Simulation summary

Formula & Symmetry & System & experiment & Method & Remark & Result \\
\hline
rhombohedral SnCdO$_{3}$ & - & under uniaxial strain of -1% in the [11$\bar{2}$0] direction & - & LDA & - & cell volume per atom 13 Å³/atom \\
InAgSe$_{2}$ & Amm2 & - & - & PBEsol & - & energy per atom referenced to the I$\bar{4}$2d atomic arrangement 71.03 meV atom⁻¹ \\
Ca2Ir4ZnPb3 & P-4m2 & - & - & optB88-vdW & - & density of states within about 0.2 eV of the Fermi energy 0.524 states/eV per atom \\
AgPd$_{7}$ & Fm$\bar{3}$m & - & - & BEEF-vdW & - & Poisson's ratio (Hill) 0.366; longitudinal wave velocity of the polycrystalline aggregate 4.130 km s⁻¹; transverse elastic wave velocity in the polycrystal 1.900 km s⁻¹; Debye temperature Θ$_{D}$ from the average sound velocity 252.6 K \\
PbPtTi & F$\bar{4}$3m & - & - & PBEsol & - & shear modulus (VRH average) 46.39 GPa; E$_{VRH}$ 125.0 GPa; elastic tensor component C$_{11}$ 189.2 GPa; elastic tensor component C$_{12}$ 110.2 GPa; elastic tensor component C$_{44}$ 51.65 GPa \\
NiCu$_{3}$PdSc & R3m & (0001)-plane biaxial strain: +0.5% & - & r²SCAN & - & unit-cell edge length a 4.837 angstrom; cell length c 11.82 angstrom; calculated density 8.334 g/cm3; average distance from each atom to its closest neighbor 2.546 angstrom; minimum distance from Sc to its nearest neighbors 2.812 angstrom; maximum distance from Sc to its first-shell neighbors 2.968 angstrom \\
CuPd$_{2}$Sn & P4/mmm & - & - & r²SCAN & - & bulk modulus B 156 GPa \\
AlFe$_{3}$ & Fm$\bar{3}$m & under uniaxial strain of -1.2% in the [111] direction & unstrained AlFe3 (Fm-3m): ordered moment 2.14 μB (for Fe, Fe I site) & HSE06 & doubtful: the cells may be in different spin or electronic states, so their differences needn't come from the stated change & density of states within about 0.2 eV of the Fermi energy 0.476 states/eV per atom; spin polarization around the Fermi energy -51.57 %; maximum site-projected spin moment 3.098 μ_B; strain energy -1.405 meV atom⁻¹; uniaxial stress σ (positive in tension) -1.224 GPa \\
AlAg$_{2}$BaSe$_{4}$ & I222 & - & - & LDA & doubtful: it includes the strain energy of another functional's geometry & E$_{f}$ -0.9 eV per atom \\
Ga$_{2}$MnS$_{2}$Se$_{2}$ & P1 & - & - & HSE06 & - & shear modulus (VRH average) 21.87 GPa; E$_{VRH}$ 55.31 GPa; maximum site-projected spin moment 4.489 μ_B; Poisson's ratio (Hill) 0.264; longitudinal wave velocity of the polycrystalline aggregate 4.068 km s⁻¹; transverse elastic wave velocity in the polycrystal 2.303 km s⁻¹ \\
Nb$_{3}$TiS$_{4}$Se$_{4}$ & P3m1 & pressurized to 4.5 GPa & - & PBEsol+DMFT & - & computed band-gap energy 0.0 eV \\
SnO$_{2}$ & Fd$\bar{3}$m & strained +3% in shear between [110] and [001] & unstrained SnO2 (P42/mnm): electron mass 0.3 m_e (density-of-states) & r²SCAN & - & average electron effective mass 0.34 mₑ \\
SiS$_{2}$ & Pa$\bar{3}$ & - & SiS2 (Ibam): density 2020 kg/m³ (298 K) & r²SCAN+D3(BJ) & - & calculated density 3.323 g/cm3; average distance from each atom to its closest neighbor 2.327 angstrom; unit-cell edge length a 5.691 angstrom; smallest separation between any silicon atom and another atom 2.327 angstrom \\
Sc2FeGe4Sn2 & I4/mmm & - & - & HSE06 & - & computed band-gap energy 0.0 eV \\
C$_{9}$H$_{9}$ClN$_{2}$O$_{2}$ & P$\bar{1}$ & (001)-plane biaxial strain: +1.6% & - & HSE06+D3(BJ) & - & computed direct gap E$_{g}$,dir 3.560 eV; hole effective mass (harmonic mean over directions) 2.907 mₑ; strain energy 0.252 meV atom⁻¹; average in-plane stress (tensile positive) 0.202 GPa \\
Na2MgH4 & I4/mmm & - & - & PET-OMat-S (machine-learned potential) & - & E$_{f}$ -0.2 eV per atom \\